In$_{12}$P$_6$BiSb$_4$As [No. 8] by PBEsol => energy of mixing from In6P3Sb2As and In6P3BiSb2 in the Cm structure 0.941 meV/atom